Computed values

At the PBE level, a neutral vacant Si site (site 1 of 2) in PtPdSi2 (No. 31) (32-atom cell, chemical potentials of the pure elements) shows a formation enthalpy of 0.89 eV.
According to PBEsol, KNaBaSnO4 (No. 2) has an E_form of -1.85 eV/atom.
According to LDA, Ti2CN (R-3m) (remark: doubtful: it includes the strain energy of another functional's geometry) has an E_form of -1.63 eV/atom.
At the PET-OMAD-S (machine-learned potential) level, a neutral Mo-on-S antisite (next to 3 Mo) in ZrMoS4 (No. 187) (24-atom cell, chemical potentials of the pure elements) (remark: doubtful: it includes the strain energy of another functional's geometry) shows a formation enthalpy of 3.90 eV.
According to LDA, the hexagonal Na3Bi (10-10) surface (No. 194) (14.0 Å thin film) has a work function Φ of 3.33 eV.
At the PBEsol level, ZrTiN2O (Cc) shows a calculated energy gap of 1.60 eV.
At the PBE level, the In2PAs (11-20) surface (No. 156) (4.3 Å thin film) shows an ionisation energy of 5.43 eV.
According to PET-OMat-S (machine-learned potential), InGa3AlP5 (No. 160) has a minimum optical phonon frequency ω_min at the Γ point (imaginary modes negative) of 47.68 1/cm.
At the LDA level, a neutral Mo vacancy (site 2 of 2) in delta-MoN (P63mc) (32-atom cell, Mo-rich) (remark: doubtful: it includes the strain energy of another functional's geometry) shows a formation enthalpy of 2.00 eV.
According to vdW-DF-cx, a two-dimensional crystal of HfVTe4 (No. 10) (layer number N = 1) has a work function Φ of 4.88 eV.
At the PBE+D3(BJ) level, a two-dimensional crystal of Hf3ZrSe8 (No. 10) (layer number N = 1) shows an average nearest-neighbour interatomic distance of 2.672 angstrom, a separation of the outermost nuclei along the surface normal of 3.172 angstrom, a lattice parameter along the a axis of 6.462 angstrom and a b of 7.487 angstrom.
At the PBEsol level, a neutral N-on-C antisite in Nb2CN (P3m1) (36-atom cell) shows a mean outward relaxation of the nearest neighbours around the defect of -0.028 angstrom and a maximum displacement of a host atom from its unrelaxed position of 0.068 angstrom.